compound	symmetry	system	experiment	method	net moment [μB per atom]
chromium orthoniobate (CrNbO$_4$)	Cmmm	+2.25% uniaxial deformation along [010]	-	WC	0.5
manganese thiophosphate (MnPS$_3$)	C2/m	+2% biaxial strain parallel to (001), zero out-of-plane strain	-	rev-vdW-DF2	0.0
Hf$_3$Co$_3$GeSi$_2$	P-6	-	-	DFT (r2SCAN)	0.1
CuCo$_3$PtNi$_3$	P-4m2	-	-	DFT-PBEsol	0.9
W$_7$Co	Im-3m	-	-	DFT (r2SCAN)	0.3
MnFeNi6	P4/mmm	+1% biaxial strain in the (100) plane	-	DFT (LDA)	1.2
stannite-type copper iron tin selenide	-	+1% (001) biaxial strain	-	DFT (LDA)	0.0
cobalt metal (Co)	Im-3m	-	saturation moment per atom 1.41 μB (bcc)	DFT-PBEsol	1.7